Calculated properties

We ran HSE06 on Ag6Au2Te3S (space group C2) and found that its calculated band gap is 0.69 eV.

When monoclinic La2Sn2O5 (space group P2_1/m, No. 11) is calculated with r2SCAN+rVV10, the density is 6.48 g/cm³, the energy above competing phases is 172 meV/atom and the cohesive energy is 5.92 eV/atom.

When orthorhombic NiTeO3 (nickel tellurite) (space group Pnma, No. 62) is calculated with r2SCAN+U, the shear modulus is 66 GPa and the Young's modulus is 166 GPa.

We ran r²SCAN on hexagonal GaTaO2 (space group P-6m2, No. 187) and found that its volume is 13.3 Å³ per atom.

We ran r2SCAN+rVV10 on triclinic Ag2S2O5 (space group P1, No. 1) and found that its calculated band gap is 1.03 eV.

We ran HSE06 on orthorhombic Cd3TeSe2 (space group Imm2, No. 44) and found that its calculated band gap is 1.35 eV.

When monoclinic TiV2C3 (space group C2/m, No. 12) is calculated with r²SCAN, the density is 5.55 g/cm³, the energy above competing phases is 44 meV/atom, the cohesive energy is 6.83 eV/atom and the states at Fermi level is 0.46 per eV per atom.

We ran r2SCAN+rVV10 on rhombohedral Sc2CS (space group R-3m, No. 166) and found that its shear modulus is 100 GPa and its Young's modulus is 241 GPa.